First-principles data

Within DFT-r2SCAN, Ni$_3$PdCoFe$_3$ in Pmm2, no. 25 is found to have an electronic DOS in a window of about ±0.4 eV centered on the Fermi energy of 0.694 states/eV per atom, a spin polarisation near the Fermi level of -63.31 % and a largest local spin magnetic moment μ$_{spin}$ of 3.180 μ_B.
Within r²SCAN+SOC, K substituting for La (site 3 of 3) in BaLa5Sb6 in C2/m (1 in 15) is found to have an electronic DOS in a window of about ±0.4 eV centered on the Fermi energy of 0.536 states/eV per atom.
V$_3$B$_2$ in Cmcm, no. 63 was studied in DFT (LDA), where its electronic DOS in a window of about ±0.4 eV centered on the Fermi energy equals 0.609 states/eV per atom.
Within HSEsol, the neutral Vac$_{Zn}$ defect (5-fold site) in Ga$_4$Zn$_3$AgLa$_2$ in P$\bar{4}$m2, no. 115 (30-atom cell) is found to have an electronic DOS in a window of about ±0.4 eV centered on the Fermi energy of 0.360 states/eV per atom.
Within DFT-r2SCAN, SnPdNi$_5$Sr$_2$ in Cm, no. 8 is found to have an electronic DOS in a window of about ±0.4 eV centered on the Fermi energy of 0.981 states/eV per atom, a Voigt–Reuss–Hill shear modulus of 26.52 GPa, an E$_{Hill}$ of 72.23 GPa, a ΔE$_{mix}$ vs. C2/m Sr$_2$Pd$_6$Sn and C2/m Sr$_2$Ni$_6$Sn of 9.735 meV per atom, a ν$_{VRH}$ of 0.362 and a longitudinal sound speed in the polycrystalline material of 4.091 km s⁻¹.
Within HLE17, the neutral Vac$_{Ti}$ defect in Ti$_2$CSb in R$\bar{3}$m, no. 166 (28-atom cell) is found to have an electronic DOS in a window of about ±0.4 eV centered on the Fermi energy of 0.757 states/eV per atom.
Bi substituting for Si (4-fold site) in SnSi3CGe3 in Amm2 (1 in 12) was studied in AM05, where its electronic DOS in a window of about ±0.4 eV centered on the Fermi energy equals 0.283 states/eV per atom.
The neutral Au$_{In}$ defect in InZnAu$_4$Sr in I$\bar{4}$m2, no. 119 (28-atom cell) was studied in DFT-PBEsol, where its electronic DOS in a window of about ±0.4 eV centered on the Fermi energy equals 0.330 states/eV per atom.